Simulation summary

Ba$_2$CP$_2$Br$_2$ in C2/m, monoclinic by PET-MAD-S 1.6 (machine-learned potential) => bulk modulus K 26 GPa
CuIn$_2$Se$_3$Cl in P1, triclinic, neutral chlorine monovacancy (V$_\text{Cl}$), 35-atom cell, from the pure elements by GGA-PBEsol => E$_{form}$ 2.6 eV
Cs2NaTlF6 in Fm-3m, neutral Cs vacancy, 40-atom cell, from the pure elements by PBEsol+D3(BJ) (remark: doubtful: it includes the strain energy of another functional's geometry) => E$_{form}$ 7.6 eV
Ti$_4$Ir$_3$ in P6$_3$/m, hexagonal, neutral carbon at an interstitial site (C$_\text{i}$), 28-atom cell by HSE => near-Fermi-level density of states (DOS, window half-width ≈ 0.4 eV) 0.527 states/eV per atom
CuAgIn4Sb2Se4 in C222 by GGA-PBEsol => enthalpy of mixing ΔH$_{mix}$ from the I$\bar{4}$m2 end members CuIn$_2$SbSe$_2$ and AgIn$_2$SbSe$_2$ -3.476 meV atom⁻¹
Ca2Pd3Ga in R-3m, Ta substituting for Ca, 12.5% Ta by GGA-PBEsol => near-Fermi-level density of states (DOS, window half-width ≈ 0.4 eV) 0.509 states/eV per atom
NaLi$_2$AcP$_2$ in P$\bar{3}$m1, trigonal, strontium incorporated on the actinium sublattice (Sr$_\text{Ac}$), 25% Sr by HSE (remark: doubtful: differences from other cells or methods may come from unequal k-meshes, smearings or other settings) => computed largest spacing between adjacent energy levels near the Fermi level 1.512 eV
LaTi$_2$Zn$_9$ in C2/m, monoclinic, neutral zinc monovacancy (V$_\text{Zn}$) (6-fold site), 36-atom cell, from the pure elements by optPBE-vdW (remark: doubtful: it includes the strain energy of another functional's geometry) => E$_{form}$ 0.8 eV
RbNa$_2$As in Pmmn, orthorhombic by r²SCAN => G$_H$ 8.92 GPa, Young's modulus (Voigt–Reuss–Hill average) 22.48 GPa, maximum zone-centre vibrational frequency of the computational cell 214.0 cm-1, Voigt-Reuss-Hill Poisson ratio ν$_{VRH}$ 0.260, longitudinal sound velocity v$_l$ (polycrystalline) 3.195 km s⁻¹, v$_t$ (polycrystal) 1.819 km s⁻¹
A15 triniobium aluminide, molybdenum incorporated on the niobium sublattice (Mo$_\text{Nb}$), 1 in 24 by PET-OMAD-S (machine-learned potential) => energy of substitution -0.1 eV
SrCaSi4 in P-3m1, Cd substituting for Ca, 1 in 4 by vdW-DF-C09 (remark: doubtful) => energy of substitution 2.5 eV
Ba$_3$Ga$_2$ in P4/mbm, tetragonal, neutral barium monovacancy (V$_\text{Ba}$) (4-fold site), 30-atom cell by r²SCAN => near-Fermi-level density of states (DOS, window half-width ≈ 0.4 eV) 1.111 states/eV per atom
KNiRhCl6 in P312, neutral Ni-on-Cl antisite, 27-atom cell by WC => cell spin magnetic moment 7 μB, maximum site-projected spin moment 1.416 μB
PtNiAgAl3 in P3m1, (11-20) surface, 4.3 Å film by r²SCAN => average nearest-neighbor distance ⟨d$_{NN}$⟩ 2.461 Å, film thickness measured between the outermost atomic centers 3.009 Å, shortest interatomic distance d$_{min}$ 2.348 Å
Sr3Pt4Ga7 in P-1, Fe substituting for Pt (5-fold site), 1 in 8 by GGA-PBEsol => near-Fermi-level density of states (DOS, window half-width ≈ 0.4 eV) 0.491 states/eV per atom, spin polarisation near the Fermi level -9.61 %, cell spin magnetic moment 1.57 μB, maximum site-projected spin moment 1.764 μB
monoclinic TlAsSe3 in P21, #4 by PET-MAD-S 1.6 (machine-learned potential) (remark: without LO-TO splitting) => top zone-centre optical mode 288 cm-1
Mg$_2$Al$_2$Se$_3$Te$_2$ in P$\bar{3}$m1, trigonal, neutral antisite magnesium on the aluminum sublattice (Mg$_\text{Al}$), 63-atom cell, from the pure elements by HSE06+D3(BJ) (remark: doubtful: it includes the strain energy of another functional's geometry) => E$_{form}$ 0.8 eV
In$_3$GaP$_2$Sb$_2$ in P1, triclinic, silicon incorporated on the gallium sublattice (Si$_\text{Ga}$), 1 in 4 by r²SCAN => energy of substitution 1.3 eV
W4Pt5Cu in P4/mmm by HSE => near-Fermi-level density of states (DOS, window half-width ≈ 0.2 eV) 0.470 states/eV per atom
UOS in P4/nmm, (100) surface, 3.7 Å film by r²SCAN => maximum site-projected spin moment 1.697 μB
LaAuZn$_2$Ge(100) in I4mm, tetragonal, 6.3 Å film by GGA-PBEsol (remark: doubtful: the cell's symmetry or starting geometry may have kept it from a lower structure) => WF 3.9 eV
ScAsO$_3$ in R3m, rhombohedral, germanium incorporated on the arsenic sublattice (Ge$_\text{As}$), 1 in 7 by PBEsol+SOC => cell spin magnetic moment 1 μB, maximum site-projected spin moment 0.331 μB, maximum on-site orbital magnetic moment (absolute value) 0.000 μB
FePd$_5$Cu$_6$(001) in Immm, orthorhombic, 5.7 Å film by GAM => WF 4.6 eV
HfPd3Al2 in P-3m1, Au substituting for Pd (next to 7 Al, 1 Hf and 6 Pd), 1 in 18 by HSE (remark: doubtful: it includes the strain energy of another functional's geometry) => energy of substitution 1.2 eV
SnSi$_5$C$_6$ in R3, rhombohedral by GGA-PBEsol => G$_H$ 160.3 GPa, Young's modulus (Voigt–Reuss–Hill average) 381.3 GPa, elastic stiffness c11 447.3 GPa, elastic stiffness c12 107.5 GPa
Mg$_2$Cd$_2$HgTe$_5$(100) in Imm2, orthorhombic, 9.2 Å film by HSE => computed band gap 2.4 eV
ZrTi$_3$Se$_8$, ultrathin sheet by HSE (remark: doubtful) => computed largest spacing between adjacent energy levels near the Fermi level 0.398 eV
La$_3$RhAl$_3$Ge$_2$(10$\bar{1}$0) in P$\bar{6}$2m, hexagonal, 12.5 Å film by r2SCAN+D3(BJ)-ATM+SOC => near-Fermi-level density of states (DOS, window half-width ≈ 0.2 eV) 0.484 states/eV per atom
NdPt$_5$ in P6/mmm, hexagonal, yttrium incorporated on the neodymium sublattice (Y$_\text{Nd}$), 1 in 6 by GGA-PBEsol (remark: doubtful) => energy of substitution -0.1 eV
B$_4$As$_3$P in P6$_3$mc, hexagonal by r²SCAN => atomic volume 13 Å3/atom
In$_6$N$_2$P$_3$Sb in Pm, monoclinic, neutral nitrogen monovacancy (V$_\text{N}$) (site 1 of 2), 24-atom cell by HSE => near-Fermi-level density of states (DOS, window half-width ≈ 0.4 eV) 0.110 states/eV per atom
SnGeSe2 in P21/m, sheet, 1 layer by TM => ionization energy 4.6 eV